Au diffusion in the fcc Rh matrix, away from grain boundaries by RPBE (remark: the same calculation in r2SCAN missed its lab check) → migration energy of the Au–vacancy pair on Rh sites 1.74 eV